First-principles data

low-cristobalite SiO2(101) with 4.9 single silanol groups per square nanometre, reaction O-HfI3* + NH3 → O-HfI2(NH2)* + HI (co-reactant's ligand exchange; following O-H* + HfI4 → O-HfI3* + HI; the grafted Hf is bonded to one O and one OH of the surface), 1.63 nm² slab cell
functional: r2SCAN+rVV10
lower bound on ν_imag at the transition state: 334 cm-1

antiparallel bilayer of CdI2-type CaCl2 on InSe midway between AbbA BaC and AbbA CbA stacking, stacking notation starts at the bottom, capitals mark anions, common in-plane lattice imposed on the layers
functional: HSE06-D3(BJ) on r2SCAN+rVV10 geometries
remark: not checked against measurements
Δφ (electrostatic potential in vacuum, above minus below): 67.2 mV

surface reaction MoI* + H* → Mo* + HI* on the Si-terminated Mo3Si(110) surface
functional: optB88-vdW//rev-vdW-DF2
remark: this method puts whole depositions too far uphill
energy of reaction with all species adsorbed separately: 1.71 eV

hydrolytic cleavage of the silicon–oxygen bond of the SiO2 model compound Si(OH)3-OSi(OH)3 by H3O⁺ in aqueous acid, 1 M etchant, 3 more waters treated explicitly, associative channel
functional: r2SCAN-D4/SMD//B3LYP-D4
remark: this method missed its lab check; the change with temperature is unreliable; probably too high, as the hydronium must stay beside the bond
log10 of the per-bond transition state theory rate in s⁻¹ at 80 °C in 1 M etchant: -1.2
log10 of the per-bond transition state theory rate in s⁻¹ at 160 °C in 1 M etchant: -0.5

CCHCCHCHCHCO(ads) → CCHCHCHCCHC(ads) + O(ads) on the Rh(111) surface
functional: rev-vdW-DF2
remark: this method missed its lab check
forward barrier Ea,fwd, referenced to the adsorbed reactant: 1.56 eV

native oxide of molybdenum, modeled as amorphous MoO3 with 4.1 OH per nm², reaction Ru(acac)2(CO)2 → Ru(acac)2(CO)* + CO (Ru(acac)2(CO)2 = bis(acetylacetonato)dicarbonylruthenium), lateral cell area: 1.46 nm²
functional: rev-vdW-DF2//r2SCAN+rVV10
remark: r2SCAN+rVV10 missed its lab check on barriers; from a constrained structure, not a true saddle; its electronic state is in doubt; one patch of a glass that a learned potential made
activation energy Ea referenced to the adsorbed state: 1.89 eV
ΔETS (vs. separated reactants): 0.84 eV

gaseous Rh(PMe3), name: (trimethylphosphine)rhodium
functional: ωB97X-D3(BJ)
Hirshfeld partial charge on rhodium: -0.11 e
Hirshfeld charge on the trimethylphosphine ligand: 0.11 e
Hirshfeld atomic spin population of rhodium: 1.01
Hirshfeld spin on the P(CH3)3 fragment: -0.01

metal-insulator-metal stack (monoclinic HfO2(001), TaN(001) electrodes), mean line of the regular Ta atoms inside the electrode in a stack
functional: PBEsol ΔSCF on r2SCAN geometries
remark: one small model of the interface; the stack has a lower, rebuilt form
offset of the solid's Fermi-referenced Ta 4f binding energy from the vacuum-referenced Ta 4f ionization energy of gaseous TaF5: -11.50 eV

Ge–O scission in SiGe oxide by Cl⁻(aq) (cluster model: Ge(OH)3-OSiH3), 1 M etchant, 3 more waters treated explicitly, associative channel
functional: LC-ωPBE-D3(BJ)/SMD//B3LYP-D4
remark: this method missed its lab check; the change with temperature is unreliable
log10 of the per-bond transition state theory rate in s⁻¹ at 80 °C in 1 M etchant: -1.0

wurtzite AlN(0001) capacitor with short-circuited Mo(110) electrodes, MFM stack with abrupt interfaces, single-domain FE of 10 cation layers, BCC molybdenum strained to the FE lattice
functional: r2SCAN+rVV10
remark: not checked against measurements
out-of-plane polarization ratio P_mid-film/P_bulk: 101 %

dissociation of CCl3I into CCl3 and I in the gas phase
functional: CCSD(T)//ωB97X-D3(BJ)
remark: not checked against measurements
bond strength (BDE, 0 K): 1.63 eV

orthorhombic MoN in Pnma, no. 62, silicon replacing molybdenum
functional: RPBE on r2SCAN geometries
remark: not checked against measurements; the perfect host can distort, which makes this less sure; may not be converged with the cell's size
defect formation energy of dissolved Si, chemical potentials fixed by bulk Si and bulk Mo: 1.70 eV

p(2×2)-O/Ir(111) (0.25 ML, fcc hollow), C atom (bonded to 3 H and N; one of 8 alike) of intact adsorbed Ti(NMe2)4, adsorbate coverage of 0.98 per nm²
functional: r2SCAN on r2SCAN+rVV10 geometries
remark: partly dissociated, with a bond stretched by over 18%
ground-state q_Bader(C): 0.28 e
final-state Bader charge of C, including the core-hole charge: -0.81 e
number of electrons gained by the adsorbate on core-hole formation from Bader analysis, which overestimates the charge transfer: 0.54
initial-state C 1s CLS range over like atoms (max − min): 0.69 eV

SiBr3CH3(ads) → SiBr3(ads) + CH3(ads) on C54-phase TiSi2(111) with Si termination
functional: harmonic transition-state theory on r2SCAN+rVV10//rev-vdW-DF2
remark: the same calculation in rev-vdW-DF2 missed its lab check on barriers
log10 of the forward rate constant in s⁻¹ at 200 °C: -9.6
log10 of the forward rate constant in s⁻¹ at 300 °C: -5.5
log10 of the forward rate constant in s⁻¹ at 400 °C: -2.7
base-10 logarithm of the per-site reverse rate constant in s⁻¹ at 300 °C and unit coverages: -8.1
log10 of the reaction probability per incident gas molecule at 300 °C: -18.7

nitrogen incorporated in place of oxygen in a low-density amorphous InGaZnO4 network (mass density 5.24 g/cm³)
functional: DD-PBE0
remark: a learned potential made the glass; not checked against measurements, and a related check on crystals missed
standard deviation of the (+1/-1) charge transition level over sites: 0.24 eV
std. dev. among sites of the +1/-1 transition energy level w.r.t. the VBM: 0.24 eV

h-BN in P63/mmc, C on B's site, at the measured lattice, charge +1, atom: N with 1 C at 1.37 Å and 2 B at 1.49 Å, 1.4 Å from the defect
functional: PBEsol ΔSCF on r2SCAN geometries
remark: such values missed their lab check
N 1s XPS chemical shift relative to the defect-free host: 2.52 eV

reaction H2NCH2CH2NH2(g) + e⁻ → CH2NH2⁺(g) + CH2NH2⁻(g) + e⁻, parent molecule: ethylenediamine
functional: r2SCAN-D4//ωB97X-D3(BJ)
remark: not checked against measurements
thermodynamic energy threshold E_thr at 0 K: 10.01 eV

gaseous SiCl3(acac), acac: acetylacetonato
functional: PBE0-D3(BJ)
shortest Si–Cl bond distance between the central atom and a ligand: 2.064 Å
max. Si-Cl bond length (central atom to ligand): 2.116 Å
shortest Si–O bond distance between the central atom and a ligand: 1.719 Å
max. Si-O bond length (central atom to ligand): 1.869 Å
IAO partial charge of the central Si atom: 1.32 e
atoms-in-molecules (AIM) charge of the central Si atom: 3.08 e

dissociative electron ionisation of an isolated PtOCl molecule into PtO⁺, atomic chlorine and 2 outgoing electrons
functional: PBE0-D3(BJ)//ωB97X-D3(BJ)
remark: not checked against measurements; a ground state's spin is unsure
thermodynamic energy threshold E_thr at 0 K: 13.17 eV

bare Cu(111), tricarbonyl(trimethylenemethane)ruthenium adsorbed on a full inhibitor layer of 2,2,6,6-tetramethyl-3,5-heptanedione (enol) (bound by Hthd → C11H19O2* + ½ H2; 1.3 per nm²), 1.48 nm² cell
functional: r2SCAN+rVV10
remark: the inhibitors move aside, over an unknown barrier
nearest-neighbour distance from the molecule's C to surface Cu: 2.11 Å
Ru height of the precursor above the pristine layer's top heavy atom: -2.8 Å
net Bader charge of the adsorbed molecule: -0.75 e

zinc-blende GeSi, gallium replacing germanium, ordered approximant, net defect charge -1 e, 1×10²⁶ defects/m³, e-ph scattering omitted
functional: PBEsol (partly with r2SCAN force constants) + T-matrix and Boltzmann transport
remark: the same calculation in r2SCAN missed its lab check on dopants that give free carriers; the real, disordered material conducts heat much less well
mean phonon-defect scattering rate τ⁻¹ at a frequency of 0.5 THz: 0.0013 ns⁻¹
mean phonon-defect scattering rate τ⁻¹ at a frequency of 1 THz: 0.021 ns⁻¹
mean phonon-defect scattering rate τ⁻¹ at a frequency of 1.5 THz: 0.11 ns⁻¹
mean phonon-defect scattering rate τ⁻¹ at a frequency of 2 THz: 0.87 ns⁻¹
mean phonon-defect scattering rate τ⁻¹ at a frequency of 3 THz: 13 ns⁻¹
mean phonon-defect scattering rate τ⁻¹ at a frequency of 4 THz: 12 ns⁻¹

Si(100)-(2×1), with one OH and one H on each dimer, and every OH on the same side of the row, surface Si atom (bonded to H and 2 Si, and to C of the adsorbate; 1.4 Å below the adsorbate-free surface's top heavy atom) beside reacted butanal (inserted into a surface Si-Si bond), coverage 0.85 per nm²
functional: PBEsol ΔSCF on r2SCAN+rVV10 geometries
remark: other products may be lower
Si 2p3/2 XPS binding energy referred to the vacuum level of the surface before adsorption and calibrated to a single measured peak: 103.97 eV
ΔBE(Si 2p3/2) vs. the substrate peak: 0.26 eV

a-In–Ga–Zn–O with cation ratio In:Ga:Zn = 4:2:3, Zn atom (bonded to 4 O at 1.92 to 2.10 Å), quenched, defect-free, sample ID 2
functional: LAK on r2SCAN geometries
remark: such values missed their lab check; a learned potential made the glass
C_Q (e²qQ/h) of ⁶⁷Zn: 28.1 MHz

wurtzite AlN in P6_3mc, no. 186, manganese replacing aluminum, neutral charge state, spin moment 4 μB, defect density 1×10²⁰ cm⁻³, orientationally averaged
functional: PBEsol (partly with r2SCAN force constants) + T-matrix and Boltzmann transport
remark: the same calculation in r2SCAN missed its lab check; leaves out scattering by the defect's spin or reorientation; sensitive to a small gap between the defect's levels
phonon heat conductivity at a temperature of 200 K: 175 W/mK
phonon heat conductivity at a temperature of 400 K: 99.8 W/mK
phonon heat conductivity at a temperature of 600 K: 71.8 W/mK